Computed values

| crystal | system | theory | remark | ⁶⁹Ga isotropic hyperfine coupling [MHz] | Ga-69 dipolar hyperfine constant A_dip (A∥ = A_iso + 2A_dip) [MHz] |
|---|---|---|---|---|---|
| GaN (gallium nitride) | Mn_Ga-Zn_Ga associate, charge 0, spin 3/2, about Cs symmetry, nucleus: Ga with 4 N at 1.93 to 2.00 Å, 3.18 Å from the atom with the most spin | PBEsol on HSE06 geometries | the isotropic part lacks core polarization | 18.6 | 1.00 |